Computed values

SCAN+rVV10 predicts that InGa$_4$AlNAs$_5$ (Cm, #8) (remark: doubtful: it includes the strain energy of another functional's geometry) has a formation energy per atom of -0.32 eV atom⁻¹. hybrid DFT (HSE06) gives BaSiP$_2$O$_8$ (C2/m, #12) a theoretical VBM–CBM gap of 7.34 eV. DFT-PBEsol predicts that CaO$_2$ (C2/c, #15) (uniaxial strain ε = +2% along [010]) has an average volume per atom of 12.2 Å^3/atom. DFT-PBEsol gives triclinic Tl2SeSO5 (P1) (lattice parameters set to Cs2SeSO5 values) (remark: without LO-TO splitting) a top zone-centre optical mode of 1051 1/cm. DFT-PBEsol gives CaZr2Ir2 (I4/mmm) a lowest zone-center optical phonon frequency (negative if imaginary) of 98.16 1/cm. TASK predicts that Sr2ZrTiN4 (P4mm) (on the lattice of Ba2ZrTiN4) has a theoretical minimum direct energy gap of 1.705 eV. HSEsol gives Pb4O2F2IBr (Cmm2) a longitudinal sound velocity v$_l$ (polycrystalline) of 2.752 km s⁻¹, a polycrystalline shear wave velocity of 1.498 km s⁻¹ and a θ$_D$^el of 176.9 K. DFT (r2SCAN) gives InAl$_2$P$_2$Sb (P3m1, #156) ((0001) plane strained biaxially by +3.6%, remaining dimensions unchanged) an average nearest-neighbor distance of 2.523 Å, a minimum first-shell distance around In of 2.580 Å and a maximum distance from In to its first-shell neighbors of 2.740 Å.